crystal & space group & theory & result \\
\hline
LaCuAlSi2 & I-4m2 & MACE-MPA-0 (machine-learned potential) & second-order elastic constant C44 43.89 GPa; Hill-averaged Poisson ratio 0.286; longitudinal sound velocity vl (polycrystalline) 5.381 km s⁻¹; transverse elastic wave velocity in the polycrystal 2.943 km s⁻¹; Debye temperature from elastic constants 372.1 K \\
Ag2AuSbTe4 & I-42m & PET-OMAD-S (machine-learned potential) & second-order elastic constant C44 15.27 GPa; Hill-averaged Poisson ratio 0.403; longitudinal sound velocity vl (polycrystalline) 3.029 km s⁻¹; transverse elastic wave velocity in the polycrystal 1.224 km s⁻¹; Debye temperature from elastic constants 130.0 K \\
NiAg & R-3m & PET-OMat-S (machine-learned potential) & second-order elastic constant C44 31.55 GPa; Hill-averaged Poisson ratio 0.356; longitudinal sound velocity vl (polycrystalline) 4.298 km s⁻¹; transverse elastic wave velocity in the polycrystal 2.035 km s⁻¹; Debye temperature from elastic constants 280.6 K \\
SrAg2P & I-4m2 & PET-OMat-S (machine-learned potential) & second-order elastic constant C44 10.27 GPa; Hill-averaged Poisson ratio 0.344; longitudinal sound velocity vl (polycrystalline) 3.691 km s⁻¹; transverse elastic wave velocity in the polycrystal 1.798 km s⁻¹; Debye temperature from elastic constants 207.4 K \\
SrV2PdO8 & P-3 & PET-MAD-S 1.6 (machine-learned potential) & second-order elastic constant C44 45.98 GPa; Hill-averaged Poisson ratio 0.205; longitudinal sound velocity vl (polycrystalline) 4.324 km s⁻¹; transverse elastic wave velocity in the polycrystal 2.635 km s⁻¹; Debye temperature from elastic constants 364.1 K \\
MgTiRhGa & F-43m & r2SCAN meta-GGA & second-order elastic constant C44 102.6 GPa; Hill-averaged Poisson ratio 0.330 \\
Mg2Sn4Se5Te & P3m1 & MACE-MPA-0 (machine-learned potential) & second-order elastic constant C44 28.12 GPa; Hill-averaged Poisson ratio 0.310; longitudinal sound velocity vl (polycrystalline) 3.645 km s⁻¹; transverse elastic wave velocity in the polycrystal 1.912 km s⁻¹; Debye temperature from elastic constants 213.2 K \\
Hf3C2N & P-3m1 & DFT (PBEsol) & second-order elastic constant C44 208.9 GPa; direction-averaged Drude plasma frequency 5.471 eV; ωp (basal plane) 5.910 eV; unscreened plasma frequency along c 4.468 eV; directionally averaged resistivity–mean free path product 15.35 10⁻¹⁶ Ω m²; basal-plane ρλ 13.16 10⁻¹⁶ Ω m² \\